Cu (space group Fm-3m), Mo_Cu + B_i defect complex, 108 atoms in the defect-free supercell | r2SCAN (remark: not checked against measurements; the lone B has another site of nearly the same energy) | binding energy (most stable structure identified, positive for attraction and negative for repulsion) 0.647 eV